DFT results

r2SCAN+rVV10 predicts that Li₃Mg₂Cu₃Ge₃ (lithium magnesium copper germanide) [Imm2, No. 44] has a formation enthalpy of -0.26 eV/atom.